DFT results

crystal & system & functional & remark & result \\
\hline
Ge dangling bond bonded to two Si atoms and one Ge atom near the interface between SiO$_2$ and fully relaxed Si$_{0.75}$Ge$_{0.25}$(001) & 1.4 Å into the Si0.75Ge0.25 from interface 1, total charge 0, reaction: Ge• + H2O → Ge-OH + H & HSE06 & one path at one site in one model; the bonds that change differ from those named; the released atom ends up bonded, not free; more than one step, with one saddle converged; not checked against measurements & E$_{TS}$ − E$_{IS}$ 1.75 eV \\
intact Ge–O bond near the interface between Al$_2$O$_3$ and Ge(001) & 0.1 Å into the amorphous Al2O3 from interface 1, the upper (001) face of Ge against Al2O3, total charge 0, reaction: Ge-O + H2 → Ge-H + H-O & r2SCAN & one path at one site in one model; not checked against measurements & E$_{TS}$ − E$_{IS}$ 0.75 eV; reverse energy barrier 0.57 eV; reaction energy 0.19 eV \\
a Ga dangling bond (backed by two As and one O) near the interface of Al2O3 on cation-terminated In0.5Ga0.5As(001) & 0.5 Å into the In0.5Ga0.5As from interface 2, the lower cation-terminated (001) face of In0.5Ga0.5As against Al2O3, total charge -1, reaction: Ga-H + H in a bond of the channel → bare Ga + H2 & HISS & one path at one site in one model; the bonds that change differ from those named; not checked against measurements & E$_{TS}$ − E$_{IS}$ 1.12 eV; reverse energy barrier 0.73 eV; reaction energy 0.39 eV \\
a C dangling bond (backed by three Si) near the interface of SiO2 on the polar faces of 4H-SiC & 0.8 Å into the 4H-SiC from interface 2, the C face, (000-1), of 4H-SiC against SiO2, total charge 0, reaction: C-H + H2O → C-OH + H2 & HSE06 & one path at one site in one model; a lower spin state wasn't relaxed; not checked against measurements & E$_{TS}$ − E$_{IS}$ 6.41 eV; reverse energy barrier 4.00 eV \\
SiO$_2$ layer on Si$_{0.5}$Ge$_{0.5}$(001) strained to match silicon in-plane & Si dangling bond (backed by two Si and one Ge, a centre of the Pb family) near the interface, 0.9 Å into the Si0.5Ge0.5 from interface 1, total charge 0, reaction: Si• + HCl → Si-Cl + H & r2SCAN & one path at one site in one model; a route with other bond changes is lower; the released atom ends up bonded, not free; not checked against measurements & E$_{TS}$ − E$_{IS}$ 0.63 eV \\
a Si dangling bond (backed by two O and one Si) near the interface of SiO2 on Si(111) & 1.4 Å into the amorphous SiO2 from interface 1, total charge 0, reaction: Si-H + H2O → Si-OH + H2 & HSE06 & one path at one site in one model; not checked against measurements & E$_{TS}$ − E$_{IS}$ 1.63 eV; reverse energy barrier 2.09 eV; reaction energy -0.46 eV \\
native O atom near the interface of amorphous SiO$_2$ on beta-Ga$_2$O$_3$($\bar{2}$01) & 1.4 Å into the amorphous SiO2 from interface 1, total charge +1, reaction: among the atoms of O-H, a step that breaks Ga-O and O-H and forms O-H & r2SCAN & one path at one site in one model; a more direct path may be much lower; not checked against measurements & E$_{TS}$ − E$_{IS}$ 0.67 eV \\
O vacancy near the interface of SiO$_2$ on polar Al$_{0.25}$Ga$_{0.75}$N surfaces & 3.0 Å into the amorphous SiO2 from interface 1, the metal face, (0001), of Al0.25Ga0.75N against SiO2, total charge +1, reaction: Si-H-Si → Si-Si + H on a nearby anion & HISS & one path at one site in one model; not checked against measurements & E$_{TS}$ − E$_{IS}$ 2.14 eV; reverse energy barrier 1.68 eV; reaction energy 0.46 eV \\